Computed values

Calculations on tetragonal PbTe2 in I4/mcm, tetragonal with r²SCAN+rVV10 yield a modulus of rigidity of 18 GPa and an elastic modulus (E) of 46 GPa.

With r²SCAN+U, we obtain for tetragonal Ni2MgO4 in I4_1/amd, tetragonal a modulus of rigidity of 64 GPa and an elastic modulus (E) of 171 GPa.